First-principles data

- CO₂ on θ = 0.5 ML O (threefold hollows, 2×1) on Mo(110), molecular adsorption, coverage 0.89 nm⁻²: rev-vdW-DF2 min. d(C–Mo), adsorbate C to surface Mo 2.09 angstrom